formula & symmetry & case & theory & remark & result \\
\hline
KNaPH & P3m1 & - & LDA & - & m$_h$* (harmonic average over directions) 0.983 m_e \\
Cs$_2$SrSn$_2$Se$_4$ & C2/m & - & r²SCAN & doubtful & m$_h$* (harmonic average over directions) 0.612 m_e \\
SOCl$_2$ & P2$_1$/m & - & PBEsol+D3(BJ) & - & m$_h$* (harmonic average over directions) 3.310 m_e \\
ZrHf2S3Se3 & P3m1 & - & r2SCAN+D3(BJ) & - & m$_h$* (harmonic average over directions) 0.318 m_e \\
Ga$_6$AlSb$_7$ & I$\bar{4}$m2 & - & r²SCAN & - & m$_h$* (harmonic average over directions) 0.080 m_e \\
CaH$_4$Se$_2$Br$_2$ & C2/m & - & r²SCAN & - & m$_h$* (harmonic average over directions) 1.073 m_e \\
Zn$_2$SnSiP$_4$ & I$\bar{4}$ & - & PBEsol & - & m$_h$* (harmonic average over directions) 0.223 m_e; modulus of rigidity (Hill average) 46.40 GPa; modulus of elasticity (Hill average) 117.0 GPa; elastic modulus C$_{11}$ 124.2 GPa; elastic modulus C$_{12}$ 58.98 GPa \\
Be2SSe & I-42d & - & PBEsol & - & m$_h$* (harmonic average over directions) 0.531 m_e; modulus of rigidity (Hill average) 59.56 GPa; modulus of elasticity (Hill average) 145.7 GPa; elastic modulus C$_{11}$ 144.3 GPa; elastic modulus C$_{12}$ 58.88 GPa \\
CdMg$_4$O$_5$ & I$\bar{4}$m2 & - & r²SCAN & doubtful & m$_h$* (harmonic average over directions) 1.640 m_e \\
MgZn$_4$Se$_5$ & I$\bar{4}$m2 & - & r2SCAN+D4 & - & m$_h$* (harmonic average over directions) 0.348 m_e \\
CdZn2S3 & P3m1 & +2.4% biaxial strain in the (11-20) plane, other dimensions held & LDA & - & m$_h$* (harmonic average over directions) 0.389 m_e; strain energy 13.69 meV per atom; mean in-plane stress σ$_∥$ (positive = tensile) 4.309 GPa \\
CsInH$_4$ & F$\bar{4}$3m & - & PBEsol & - & m$_h$* (harmonic average over directions) 1.004 m_e; modulus of rigidity (Hill average) 5.31 GPa; modulus of elasticity (Hill average) 13.13 GPa; elastic modulus C$_{11}$ 21.16 GPa; elastic modulus C$_{12}$ 1.90 GPa \\
Be2Cd2SeTe3 & Fmm2 & - & r²SCAN & - & m$_h$* (harmonic average over directions) 0.292 m_e \\
Rb$_2$InGaH$_4$ & Amm2 & - & r²SCAN & doubtful & m$_h$* (harmonic average over directions) 0.268 m_e \\
LiLaTe$_2$ & R$\bar{3}$m & - & r2SCAN-L & - & m$_h$* (harmonic average over directions) 0.753 m_e \\
Cs$_2$TiBr$_5$I & I4mm & - & r²SCAN & - & m$_h$* (harmonic average over directions) 0.948 m_e \\
BeMgSi$_2$As$_4$ & I$\bar{4}$2m & - & r2SCAN+SOC & - & m$_h$* (harmonic average over directions) 0.237 m_e \\
BaZrAsPO$_8$ & Cm & - & r2SCAN+rVV10 & doubtful & m$_h$* (harmonic average over directions) 4.299 m_e \\
CuAgCoBr$_4$ & I$\bar{4}$ & - & r²SCAN & doubtful & m$_h$* (harmonic average over directions) 2.578 m_e \\
Ta2AsPO10 & P-4m2 & - & r2SCAN+D3(BJ) & - & m$_h$* (harmonic average over directions) 1.918 m_e \\
CdHgBe$_2$Te$_4$ & P3m1 & - & TASK & - & m$_h$* (harmonic average over directions) 0.301 m_e \\
InScMo2O8 & P-3m1 & - & LDA & - & m$_h$* (harmonic average over directions) 1.375 m_e \\
Al5BiAs2Se3 & Pmm2 & - & MS1 & - & m$_h$* (harmonic average over directions) 0.263 m_e; mixing energy relative to Al$_5$As$_3$Se$_3$ and Al$_5$Bi$_3$Se$_3$ in the Pmm2 structure 19.04 meV per atom \\
Pb$_4$S$_3$Se & Pmmn & - & PBEsol & - & m$_h$* (harmonic average over directions) 0.423 m_e \\